Relaxed structures from a DFT study of Cd on Ga's site at the threading edge (a-type) dislocation in GaN (P63mc)

They can include metastable forms and reference structures, such as a clean host or a free molecule. Learned potentials proposed many of the starting structures, and made any amorphous part.

The defect in the dipole's cell (CdGa339N340, charge -1), relaxed in r2SCAN:
680
Lattice="27.1075 0 -0.0001 1.6682 27.6389 -0.0003 0 0 10.3674" pbc="T T T"
Ga 19.481 0.188 0.004
Ga 22.847 0.239 0.004
Ga 16.112 0.292 0.005
Ga 12.713 0.481 0
Ga 5.942 0.691 -0.001
Ga 9.312 0.665 -0.001
Ga 7.633 3.455 -0.001
Ga 14.932 8.543 -0.001
Ga 4.518 17.372 -0.001
Ga 7.613 17.424 -0.001
Ga 10.704 17.376 0
Ga 15.439 19.96 -0.001
Ga 12.341 20.1 0
Ga 9.195 20.172 -0.001
Ga 21.127 22.32 0.035
Ga 24.729 22.527 0.006
Ga 17.557 22.562 0.008
Ga 15.996 25.342 0.002
Ga 26.292 25.279 0.001
Ga 21.163 19.145 0.115
N 18.024 8.42 1.947
N 21.159 8.375 1.946
N 24.299 8.425 1.946
N 14.927 8.558 1.947
N 27.407 8.571 1.944
N 3.32 8.797 1.936
N 11.91 8.778 1.939
N 6.135 9.194 1.888
N 9.094 9.175 1.891
N 19.624 11.163 1.937
N 22.695 11.162 1.937
N 16.582 11.296 1.939
N 25.743 11.295 1.938
N 1.628 11.533 1.938
N 13.595 11.526 1.94
N 4.562 11.828 1.923
N 10.665 11.816 1.925
N 7.617 11.941 1.919
N 21.158 13.9 1.924
N 18.137 14.011 1.929
N 24.184 14.002 1.927
N 15.173 14.28 1.939
N 27.151 14.275 1.936
N 3.022 14.521 1.934
N 12.199 14.519 1.936
N 6.072 14.657 1.933
N 9.157 14.657 1.934
N 19.662 16.673 1.908
N 22.656 16.658 1.905
N 16.748 17.028 1.936
N 25.571 17.01 1.933
N 1.459 17.24 1.938
N 13.757 17.25 1.94
N 4.515 17.381 1.94
N 7.613 17.43 1.941
N 10.708 17.386 1.941
N 21.164 19.352 1.903
N 23.896 19.736 1.924
N 18.419 19.757 1.928
N 26.895 19.943 1.935
N 15.418 19.969 1.939
N 2.885 20.082 1.942
N 12.331 20.102 1.945
N 6.033 20.162 1.946
N 9.192 20.17 1.946
N 21.139 22.09 1.941
N 19.226 25.215 1.908
N 23.06 25.186 1.907
N 19.482 0.162 1.97
N 22.874 0.245 1.966
N 16.086 0.299 1.968
N 26.252 0.353 1.961
N 2.544 0.521 1.963
N 12.705 0.458 1.966
N 9.309 0.647 1.97
N 5.942 0.671 1.969
N 17.837 2.919 1.962
N 21.156 2.891 1.961
N 14.483 3.049 1.963
N 24.499 2.963 1.96
N 0.759 3.089 1.961
N 11.088 3.239 1.969
N 4.172 3.274 1.967
N 7.632 3.447 1.982
N 19.527 5.623 1.956
N 22.789 5.63 1.956
N 16.261 5.695 1.959
N 26.076 5.72 1.957
N 2.292 5.878 1.961
N 12.954 5.854 1.963
N 9.554 6.124 1.975
N 5.705 6.151 1.973
N 17.558 22.531 1.971
N 24.733 22.495 1.968
N 14.179 22.742 1.958
N 28.127 22.693 1.955
N 4.333 22.829 1.954
N 7.614 22.889 1.955
N 10.886 22.861 1.956
N 15.958 25.322 1.965
N 26.332 25.255 1.962
N 2.593 25.427 1.958
N 12.605 25.509 1.962
N 5.948 25.563 1.961
N 9.276 25.596 1.962
Ga 19.491 2.01 2.589
Ga 16.134 2.125 2.593
Ga 22.842 2.068 2.592
Ga 26.205 2.185 2.591
Ga 12.753 2.299 2.594
Ga 2.499 2.358 2.594
Ga 5.927 2.53 2.597
Ga 9.332 2.506 2.598
Ga 21.157 4.727 2.59
Ga 17.879 4.756 2.591
Ga 24.452 4.793 2.591
Ga 0.666 4.92 2.591
Ga 14.571 4.881 2.592
Ga 4.058 5.109 2.595
Ga 11.199 5.076 2.597
Ga 7.642 5.312 2.635
Ga 16.429 7.531 2.593
Ga 19.577 7.459 2.592
Ga 22.743 7.466 2.591
Ga 25.902 7.552 2.592
Ga 1.904 7.698 2.593
Ga 13.328 7.676 2.595
Ga 4.912 7.91 2.593
Ga 10.318 7.888 2.595
Ga 21.159 10.206 2.59
Ga 18.067 10.253 2.592
Ga 24.255 10.258 2.591
Ga 15.018 10.397 2.592
Ga 27.312 10.408 2.591
Ga 3.198 10.637 2.587
Ga 12.029 10.621 2.589
Ga 6.114 10.982 2.587
Ga 9.113 10.968 2.588
Ga 19.621 12.985 2.587
Ga 22.696 12.984 2.586
Ga 16.584 13.128 2.589
Ga 25.74 13.125 2.587
Ga 1.609 13.377 2.586
Ga 13.612 13.372 2.588
Ga 4.58 13.639 2.59
Ga 10.644 13.63 2.59
Ga 7.614 13.74 2.59
Ga 21.156 15.707 2.575
Ga 18.116 15.83 2.582
Ga 24.202 15.818 2.581
Ga 15.184 16.129 2.587
Ga 27.138 16.121 2.585
Ga 3.023 16.35 2.589
Ga 12.197 16.35 2.59
Ga 6.075 16.477 2.59
Ga 9.151 16.477 2.591
Ga 19.691 18.481 2.565
Ga 22.627 18.462 2.563
Ga 16.851 18.881 2.585
Ga 25.462 18.86 2.582
Ga 1.373 19.076 2.587
Ga 13.839 19.089 2.589
Ga 4.476 19.211 2.588
Ga 10.746 19.217 2.59
Ga 7.613 19.259 2.589
Ga 23.032 21.443 2.561
Ga 19.252 21.472 2.564
Ga 26.491 21.747 2.575
Ga 15.807 21.779 2.578
Ga 2.71 21.907 2.583
Ga 12.501 21.93 2.585
Ga 5.987 21.993 2.586
Ga 9.242 22.002 2.587
Cd 21.136 24.218 2.568
Ga 24.652 24.344 2.579
Ga 17.629 24.386 2.58
Ga 28.044 24.523 2.586
Ga 14.252 24.58 2.587
Ga 4.294 24.664 2.587
Ga 7.617 24.727 2.589
Ga 10.925 24.699 2.589
Ga 19.417 26.986 2.586
Ga 22.871 26.957 2.585
Ga 26.247 27.091 2.586
Ga 16.039 27.163 2.587
Ga 2.542 27.26 2.59
Ga 5.935 27.406 2.591
Ga 9.289 27.444 2.591
Ga 12.645 27.355 2.591
Ga 7.609 8.453 2.718
N 21.159 4.745 4.548
N 17.881 4.774 4.55
N 24.448 4.809 4.548
N 0.66 4.942 4.55
N 16.436 7.528 4.538
N 19.579 7.461 4.539
N 22.742 7.469 4.539
N 25.894 7.55 4.536
N 1.884 7.687 4.532
N 13.347 7.662 4.535
N 4.875 7.883 4.521
N 10.352 7.861 4.525
N 7.607 8.159 4.511
N 18.061 10.242 4.533
N 21.159 10.199 4.532
N 24.26 10.248 4.532
N 15.01 10.379 4.533
N 27.319 10.39 4.531
N 3.206 10.617 4.527
N 12.019 10.599 4.53
N 6.128 10.94 4.505
N 9.098 10.924 4.507
N 19.613 12.971 4.524
N 22.702 12.97 4.523
N 16.568 13.107 4.527
N 25.755 13.106 4.526
N 13.595 13.347 4.531
N 1.625 13.354 4.529
N 4.596 13.615 4.522
N 10.628 13.605 4.524
N 7.614 13.718 4.519
N 21.155 15.685 4.505
N 18.101 15.809 4.514
N 24.216 15.797 4.512
N 15.173 16.103 4.53
N 27.149 16.097 4.528
N 3.035 16.33 4.53
N 12.185 16.329 4.532
N 6.08 16.462 4.53
N 9.146 16.461 4.53
N 19.668 18.447 4.479
N 22.647 18.427 4.475
N 25.459 18.834 4.523
N 16.855 18.854 4.527
N 1.373 19.06 4.534
N 13.839 19.071 4.537
N 4.478 19.204 4.537
N 10.745 19.208 4.538
N 7.614 19.254 4.538
N 26.497 21.756 4.548
N 2.711 21.918 4.546
N 12.502 21.937 4.548
N 5.987 22.003 4.546
N 9.242 22.01 4.547
N 19.491 2.042 4.554
N 16.14 2.139 4.559
N 22.835 2.083 4.556
N 26.205 2.216 4.553
N 12.751 2.328 4.56
N 2.5 2.392 4.557
N 9.328 2.529 4.568
N 5.929 2.553 4.567
N 14.579 4.895 4.553
N 4.053 5.136 4.559
N 11.202 5.1 4.561
N 7.637 5.323 4.594
N 19.208 21.509 4.564
N 23.077 21.479 4.561
N 15.8 21.785 4.551
N 17.661 24.405 4.563
N 24.618 24.367 4.561
N 14.26 24.602 4.555
N 28.036 24.552 4.551
N 4.295 24.688 4.551
N 7.619 24.746 4.551
N 10.926 24.718 4.553
N 19.446 26.997 4.565
N 22.84 26.97 4.563
N 26.246 27.122 4.553
N 16.039 27.191 4.557
N 2.545 27.294 4.554
N 5.938 27.434 4.557
N 12.641 27.381 4.559
N 9.288 27.467 4.558
N 21.136 24.2 4.803
Ga 19.481 0.184 5.175
Ga 22.844 0.23 5.18
Ga 16.115 0.283 5.181
Ga 26.24 0.377 5.182
Ga 12.715 0.479 5.183
Ga 2.541 0.551 5.183
Ga 5.942 0.691 5.183
Ga 9.313 0.665 5.183
Ga 17.84 2.932 5.181
Ga 21.155 2.904 5.181
Ga 24.489 2.973 5.182
Ga 0.753 3.113 5.181
Ga 14.494 3.058 5.182
Ga 4.17 3.305 5.181
Ga 11.092 3.264 5.181
Ga 7.633 3.454 5.183
Ga 19.53 5.628 5.18
Ga 22.787 5.637 5.179
Ga 16.268 5.7 5.179
Ga 26.067 5.727 5.178
Ga 2.282 5.887 5.173
Ga 12.966 5.856 5.175
Ga 9.555 6.144 5.171
Ga 5.707 6.177 5.17
Ga 18.025 8.412 5.182
Ga 21.159 8.371 5.181
Ga 24.297 8.42 5.181
Ga 14.932 8.543 5.183
Ga 27.401 8.557 5.182
Ga 3.31 8.775 5.18
Ga 11.919 8.753 5.182
Ga 6.164 9.137 5.159
Ga 9.062 9.116 5.161
Ga 19.621 11.153 5.182
Ga 22.698 11.153 5.181
Ga 16.574 11.28 5.182
Ga 25.751 11.281 5.181
Ga 1.637 11.512 5.178
Ga 13.586 11.503 5.18
Ga 4.58 11.8 5.176
Ga 10.646 11.787 5.177
Ga 7.617 11.916 5.175
Ga 21.158 13.889 5.178
Ga 18.126 13.999 5.181
Ga 24.194 13.99 5.18
Ga 15.159 14.26 5.179
Ga 27.165 14.256 5.177
Ga 3.037 14.502 5.18
Ga 12.184 14.498 5.181
Ga 6.078 14.643 5.18
Ga 9.15 14.642 5.181
Ga 22.66 16.645 5.174
Ga 19.658 16.659 5.176
Ga 16.743 17.014 5.177
Ga 25.575 16.998 5.175
Ga 1.463 17.225 5.181
Ga 13.752 17.233 5.183
Ga 4.518 17.372 5.183
Ga 7.613 17.424 5.183
Ga 10.704 17.376 5.184
Ga 18.454 19.749 5.179
Ga 23.861 19.728 5.175
Ga 26.872 19.938 5.18
Ga 15.441 19.961 5.182
Ga 2.874 20.083 5.182
Ga 12.342 20.1 5.183
Ga 6.03 20.165 5.182
Ga 9.195 20.172 5.183
Ga 24.715 22.527 5.173
Ga 17.57 22.562 5.176
Ga 28.113 22.717 5.178
Ga 4.328 22.848 5.18
Ga 14.192 22.761 5.179
Ga 7.614 22.904 5.181
Ga 10.892 22.875 5.181
Ga 19.437 25.13 5.218
Ga 22.845 25.104 5.218
Ga 16.006 25.34 5.182
Ga 26.282 25.278 5.181
Ga 2.578 25.455 5.182
Ga 12.62 25.529 5.182
Ga 5.946 25.585 5.182
Ga 9.28 25.615 5.182
Ga 21.164 19.175 5.284
Ga 21.125 22.333 5.283
N 19.482 0.168 7.144
N 22.849 0.209 7.146
N 16.111 0.263 7.148
N 26.243 0.347 7.145
N 2.542 0.519 7.147
N 12.714 0.452 7.15
N 17.838 2.915 7.145
N 21.155 2.887 7.144
N 14.491 3.037 7.148
N 24.491 2.95 7.144
N 0.756 3.086 7.145
N 19.528 5.621 7.14
N 22.789 5.628 7.139
N 16.262 5.694 7.142
N 26.073 5.716 7.141
N 12.957 5.849 7.148
N 2.29 5.877 7.145
N 18.024 8.42 7.131
N 21.159 8.375 7.13
N 24.298 8.426 7.13
N 14.928 8.558 7.131
N 27.406 8.571 7.129
N 3.319 8.797 7.12
N 11.911 8.777 7.123
N 6.135 9.194 7.071
N 9.094 9.174 7.075
N 19.625 11.166 7.121
N 22.694 11.165 7.121
N 16.584 11.299 7.124
N 25.741 11.298 7.122
N 1.627 11.533 7.121
N 13.596 11.526 7.123
N 4.561 11.828 7.106
N 10.666 11.816 7.109
N 7.618 11.941 7.103
N 21.158 13.908 7.108
N 18.141 14.021 7.114
N 24.179 14.011 7.112
N 15.174 14.282 7.122
N 27.15 14.276 7.12
N 3.022 14.521 7.118
N 12.2 14.519 7.12
N 6.072 14.657 7.117
N 9.157 14.657 7.117
N 19.671 16.699 7.093
N 22.647 16.683 7.091
N 16.75 17.032 7.118
N 25.569 17.013 7.115
N 1.458 17.24 7.121
N 13.758 17.25 7.124
N 4.515 17.381 7.123
N 7.613 17.431 7.124
N 10.708 17.387 7.125
N 21.165 19.451 7.077
N 23.902 19.746 7.105
N 18.415 19.77 7.109
N 26.895 19.944 7.119
N 15.419 19.97 7.123
N 2.884 20.083 7.126
N 12.332 20.103 7.128
N 6.032 20.163 7.129
N 9.192 20.17 7.13
N 17.554 22.534 7.142
N 24.735 22.498 7.139
N 14.181 22.743 7.14
N 28.125 22.694 7.137
N 4.332 22.83 7.137
N 7.614 22.889 7.139
N 10.887 22.861 7.139
N 15.996 25.316 7.146
N 26.295 25.25 7.144
N 2.583 25.425 7.143
N 12.616 25.508 7.146
N 5.946 25.562 7.144
N 9.279 25.595 7.146
N 9.311 0.645 7.154
N 5.942 0.67 7.153
N 11.091 3.236 7.152
N 4.171 3.273 7.151
N 7.633 3.446 7.165
N 9.555 6.122 7.159
N 5.705 6.15 7.157
N 21.133 22.287 7.244
N 19.413 25.117 7.193
N 22.871 25.091 7.192
Ga 19.708 18.514 7.738
Ga 22.61 18.493 7.735
Ga 19.49 2.012 7.775
Ga 22.832 2.05 7.773
Ga 16.143 2.106 7.775
Ga 26.202 2.181 7.775
Ga 12.757 2.295 7.778
Ga 2.498 2.357 7.777
Ga 5.927 2.529 7.781
Ga 9.333 2.504 7.781
Ga 21.158 4.725 7.774
Ga 17.878 4.754 7.775
Ga 24.449 4.786 7.774
Ga 0.664 4.918 7.775
Ga 14.575 4.874 7.775
Ga 4.058 5.109 7.779
Ga 11.201 5.074 7.781
Ga 7.643 5.311 7.818
Ga 16.429 7.53 7.777
Ga 19.577 7.458 7.776
Ga 22.743 7.465 7.775
Ga 25.901 7.55 7.776
Ga 1.903 7.697 7.777
Ga 13.329 7.674 7.778
Ga 4.912 7.909 7.776
Ga 10.319 7.888 7.778
Ga 21.159 10.206 7.774
Ga 18.067 10.254 7.776
Ga 24.255 10.259 7.775
Ga 15.019 10.399 7.776
Ga 27.311 10.409 7.774
Ga 3.197 10.636 7.771
Ga 12.029 10.62 7.773
Ga 6.114 10.982 7.771
Ga 9.113 10.968 7.772
Ga 19.622 12.989 7.77
Ga 22.695 12.988 7.77
Ga 16.587 13.133 7.772
Ga 25.736 13.13 7.771
Ga 1.607 13.377 7.77
Ga 13.613 13.373 7.771
Ga 4.58 13.639 7.773
Ga 10.645 13.63 7.774
Ga 7.614 13.74 7.773
Ga 21.156 15.714 7.762
Ga 18.124 15.843 7.765
Ga 24.194 15.83 7.763
Ga 15.186 16.13 7.77
Ga 27.136 16.122 7.768
Ga 3.022 16.35 7.773
Ga 12.198 16.35 7.774
Ga 6.075 16.477 7.774
Ga 9.151 16.477 7.775
Ga 16.852 18.882 7.771
Ga 25.463 18.859 7.768
Ga 1.373 19.076 7.771
Ga 13.839 19.089 7.773
Ga 4.476 19.212 7.772
Ga 10.746 19.218 7.773
Ga 7.614 19.26 7.773
Ga 19.2 21.491 7.771
Ga 23.086 21.458 7.769
Ga 26.496 21.748 7.759
Ga 15.801 21.78 7.762
Ga 2.71 21.908 7.766
Ga 12.502 21.931 7.768
Ga 5.986 21.994 7.77
Ga 9.242 22.002 7.771
Ga 21.139 24.182 7.78
Ga 24.622 24.328 7.769
Ga 17.66 24.37 7.77
Ga 28.03 24.522 7.768
Ga 14.267 24.578 7.77
Ga 4.29 24.663 7.771
Ga 7.617 24.727 7.772
Ga 10.929 24.699 7.772
Ga 19.45 26.978 7.776
Ga 22.838 26.95 7.776
Ga 26.239 27.084 7.773
Ga 16.048 27.157 7.774
Ga 2.539 27.258 7.774
Ga 5.934 27.405 7.774
Ga 9.29 27.443 7.775
Ga 12.649 27.353 7.775
Ga 7.609 8.453 7.901
N 22.646 18.43 9.647
N 19.491 2.045 9.74
N 16.138 2.141 9.738
N 22.837 2.085 9.735
N 26.206 2.217 9.736
N 12.751 2.329 9.743
N 2.5 2.392 9.741
N 21.16 4.747 9.732
N 17.88 4.775 9.733
N 24.449 4.81 9.731
N 0.66 4.942 9.733
N 14.578 4.897 9.735
N 4.053 5.136 9.743
N 11.202 5.101 9.745
N 16.436 7.529 9.722
N 19.579 7.462 9.723
N 22.742 7.47 9.722
N 25.894 7.551 9.72
N 1.884 7.688 9.715
N 13.346 7.663 9.718
N 4.875 7.883 9.705
N 10.352 7.861 9.708
N 7.607 8.159 9.694
N 18.061 10.243 9.716
N 21.159 10.199 9.716
N 24.26 10.249 9.715
N 15.01 10.379 9.717
N 27.319 10.391 9.714
N 3.206 10.617 9.711
N 12.019 10.599 9.713
N 6.128 10.94 9.688
N 9.098 10.924 9.691
N 19.614 12.971 9.707
N 22.702 12.97 9.706
N 16.568 13.108 9.71
N 25.755 13.106 9.708
N 13.595 13.347 9.715
N 1.626 13.353 9.713
N 4.596 13.615 9.706
N 10.628 13.605 9.708
N 7.614 13.718 9.703
N 21.155 15.686 9.69
N 18.1 15.809 9.696
N 24.217 15.798 9.693
N 15.172 16.103 9.714
N 27.15 16.096 9.711
N 3.035 16.33 9.713
N 12.185 16.328 9.715
N 6.08 16.462 9.713
N 9.146 16.461 9.714
N 19.668 18.45 9.65
N 25.46 18.832 9.708
N 16.854 18.853 9.712
N 1.374 19.059 9.718
N 13.838 19.07 9.72
N 4.478 19.204 9.72
N 10.744 19.208 9.722
N 7.614 19.254 9.721
N 19.174 21.511 9.744
N 23.112 21.481 9.74
N 15.793 21.784 9.735
N 26.504 21.755 9.732
N 2.713 21.917 9.73
N 12.499 21.937 9.732
N 5.988 22.003 9.729
N 9.242 22.01 9.73
N 17.636 24.397 9.728
N 24.643 24.358 9.725
N 14.256 24.603 9.735
N 28.04 24.552 9.732
N 4.296 24.688 9.734
N 7.619 24.746 9.735
N 10.925 24.718 9.735
N 19.446 27.021 9.735
N 22.84 26.994 9.735
N 26.246 27.123 9.738
N 16.039 27.193 9.741
N 2.545 27.295 9.737
N 5.938 27.434 9.74
N 12.64 27.382 9.742
N 9.288 27.467 9.742
N 9.328 2.529 9.752
N 5.929 2.554 9.751
N 7.637 5.323 9.777
N 21.137 24.205 9.776
Ga 6.164 9.138 10.343
Ga 9.062 9.116 10.345
Ga 26.242 0.379 10.366
Ga 2.542 0.552 10.366
Ga 17.838 2.933 10.365
Ga 21.156 2.905 10.365
Ga 24.49 2.975 10.364
Ga 0.753 3.114 10.364
Ga 14.493 3.061 10.365
Ga 4.171 3.305 10.364
Ga 11.091 3.265 10.365
Ga 19.53 5.628 10.363
Ga 22.788 5.638 10.363
Ga 16.268 5.701 10.362
Ga 26.067 5.728 10.361
Ga 2.283 5.888 10.356
Ga 12.965 5.857 10.358
Ga 9.554 6.144 10.355
Ga 5.707 6.177 10.353
Ga 18.025 8.413 10.366
Ga 21.159 8.371 10.365
Ga 24.297 8.42 10.365
Ga 27.402 8.558 10.365
Ga 3.31 8.775 10.363
Ga 11.919 8.754 10.365
Ga 19.621 11.153 10.365
Ga 22.698 11.154 10.365
Ga 16.574 11.28 10.366
Ga 25.751 11.282 10.364
Ga 1.637 11.512 10.362
Ga 13.586 11.503 10.364
Ga 4.58 11.8 10.359
Ga 10.646 11.787 10.36
Ga 7.617 11.916 10.358
Ga 21.158 13.89 10.362
Ga 18.126 13.999 10.363
Ga 24.194 13.99 10.362
Ga 15.159 14.259 10.362
Ga 27.165 14.256 10.361
Ga 3.037 14.501 10.363
Ga 12.184 14.498 10.365
Ga 6.078 14.643 10.364
Ga 9.15 14.642 10.364
Ga 22.662 16.646 10.356
Ga 19.655 16.66 10.357
Ga 16.742 17.012 10.362
Ga 25.576 16.997 10.36
Ga 1.463 17.224 10.365
Ga 13.752 17.232 10.366
Ga 18.453 19.746 10.366
Ga 23.861 19.725 10.362
Ga 26.873 19.936 10.364
Ga 2.875 20.083 10.365
Ga 6.03 20.165 10.366
Ga 28.117 22.717 10.363
Ga 4.329 22.848 10.364
Ga 14.188 22.761 10.365
Ga 7.614 22.904 10.365
Ga 10.891 22.875 10.365
Ga 22.892 25.127 10.363
Ga 19.39 25.154 10.363
Ga 2.581 25.455 10.365
Ga 12.617 25.529 10.365
Ga 5.947 25.585 10.365
Ga 9.28 25.615 10.366
